Ga₂O₃ in the amorphous phase, O atom (neighbours Ga at 1.81 Å (which has 4 O), Ga at 1.85 Å (5 O), Ga at 1.96 Å (3 O); 2.5 Å from the defect) at an O vacancy (charge 0; the missing O was bonded to 2 Ga; nearest metals Ga at 1.4 Å, Ga at 1.6 Å, Ga at 2.7 Å, Ga at 3.6 Å and Ga at 3.6 Å) by LAK ΔSCF on r2SCAN geometries (remark: not checked against measurements; a learned potential made the glass) -> core-level O 1s binding-energy shift (relative to its element's mean in the defect-free film) 0.36 eV